{"formula": "Zr4AgAu3", "sg": "P4mm", "xc": "r2SCAN", "shear modulus of elasticity [GPa]": 58.2, "elastic modulus [GPa]": 152, "Poisson's ratio (μ)": 0.31, "ρ [g/cc]": 11.1, "bulk modulus B [GPa]": 132, "Ranganathan–Ostoja-Starzewski anisotropy index": 0.54}
{"formula": "La2Mn2O7", "sg": "Fd-3m", "xc": "r2SCAN+U", "shear modulus of elasticity [GPa]": 92.3, "elastic modulus [GPa]": 236, "Poisson's ratio (μ)": 0.28, "ρ [g/cc]": 6.10, "bulk modulus B [GPa]": 177, "Ranganathan–Ostoja-Starzewski anisotropy index": 0.13}
{"formula": "GaC4N2H4Cl3", "sg": "C2/c, #15", "xc": "r2SCAN+rVV10", "shear modulus of elasticity [GPa]": 7.5, "elastic modulus [GPa]": 19.6, "Poisson's ratio (μ)": 0.30, "ρ [g/cc]": 2.18, "bulk modulus B [GPa]": 14.3, "Ranganathan–Ostoja-Starzewski anisotropy index": 7.8}
{"formula": "Pt2ZrGe", "sg": "Cmcm", "xc": "r2SCAN", "shear modulus of elasticity [GPa]": 65.0, "elastic modulus [GPa]": 175, "Poisson's ratio (μ)": 0.35, "ρ [g/cc]": 13.7, "bulk modulus B [GPa]": 193, "Ranganathan–Ostoja-Starzewski anisotropy index": 0.42}
{"formula": "ScZnAl", "sg": "P-6m2, #187", "xc": "r2SCAN", "shear modulus of elasticity [GPa]": 70.6, "elastic modulus [GPa]": 167, "Poisson's ratio (μ)": 0.18, "ρ [g/cc]": 4.30, "bulk modulus B [GPa]": 86.9, "Ranganathan–Ostoja-Starzewski anisotropy index": 0.23}
{"formula": "Bi12O16F5", "sg": "P-1, #2", "xc": "r2SCAN", "shear modulus of elasticity [GPa]": 26.0, "elastic modulus [GPa]": 66.6, "Poisson's ratio (μ)": 0.28, "ρ [g/cc]": 9.05, "bulk modulus B [GPa]": 46.0, "Ranganathan–Ostoja-Starzewski anisotropy index": 2.0}
{"formula": "La3Rh2Zn", "sg": "P4/mmm, #123", "xc": "r2SCAN", "shear modulus of elasticity [GPa]": 11.1, "elastic modulus [GPa]": 31.7, "Poisson's ratio (μ)": 0.43, "ρ [g/cc]": 7.90, "bulk modulus B [GPa]": 69.8, "Ranganathan–Ostoja-Starzewski anisotropy index": 9.0}
{"formula": "C5NCl5", "sg": "Pc, #7", "xc": "r2SCAN+rVV10", "shear modulus of elasticity [GPa]": 6.6, "elastic modulus [GPa]": 17.1, "Poisson's ratio (μ)": 0.29, "ρ [g/cc]": 2.12, "bulk modulus B [GPa]": 12.9, "Ranganathan–Ostoja-Starzewski anisotropy index": 3.2}
{"formula": "SrAu2Zn2In", "sg": "P-3m1", "xc": "r2SCAN", "shear modulus of elasticity [GPa]": 28.8, "elastic modulus [GPa]": 75.8, "Poisson's ratio (μ)": 0.32, "ρ [g/cc]": 9.31, "bulk modulus B [GPa]": 64.6, "Ranganathan–Ostoja-Starzewski anisotropy index": 0.45}
{"formula": "Sc2TiRh5B2", "sg": "P4/mbm, #127", "xc": "r2SCAN", "shear modulus of elasticity [GPa]": 107, "elastic modulus [GPa]": 274, "Poisson's ratio (μ)": 0.29, "ρ [g/cc]": 8.36, "bulk modulus B [GPa]": 215, "Ranganathan–Ostoja-Starzewski anisotropy index": 0.03}
{"formula": "C16H8O10Sc2", "sg": "I4122", "xc": "r2SCAN+rVV10", "shear modulus of elasticity [GPa]": 9.9, "elastic modulus [GPa]": 27.3, "Poisson's ratio (μ)": 0.38, "ρ [g/cc]": 1.02, "bulk modulus B [GPa]": 36.8, "Ranganathan–Ostoja-Starzewski anisotropy index": 23}
{"formula": "Sr2Zn2AsP2", "sg": "C2/m, #12", "xc": "r2SCAN", "shear modulus of elasticity [GPa]": 40.8, "elastic modulus [GPa]": 99.6, "Poisson's ratio (μ)": 0.22, "ρ [g/cc]": 4.64, "bulk modulus B [GPa]": 59.1, "Ranganathan–Ostoja-Starzewski anisotropy index": 0.15}